{"compound": "BaInAlF6", "space_group": "P3m1", "system": "holes", "method": "r2SCAN + SOC", "thermopower at 900 K for a doping level of 1e+18 cm⁻³ [μV K⁻¹]": 817, "thermopower at 900 K for a doping level of 1e+19 cm⁻³ [μV K⁻¹]": 618, "thermopower at 900 K for a doping level of 1e+20 cm⁻³ [μV K⁻¹]": 420, "thermopower at 900 K for a doping level of 1e+21 cm⁻³ [μV K⁻¹]": 221}
{"compound": "LiIO3", "space_group": "P6_3, hexagonal", "method": "r2SCAN", "maximum thickness-shear electromechanical coupling coefficient k² [%]": 43.0, "largest thin-film piezoelectric coefficient e31,f [C/m2]": 0.65, "largest piezoelectric energy harvesting (PEH) figure of merit [GPa]": 5.6}